| crystal | symmetry | theory | remark | excess enthalpy over a mechanical mixture of I41/a BaMoO4 and I41/a SrMoO4 [meV atom⁻¹] |
|---|---|---|---|---|
| BaSrMo2O8 | I-4, no. 82 | LAK | doubtful: it includes the strain energy of another functional's geometry | 10.06 |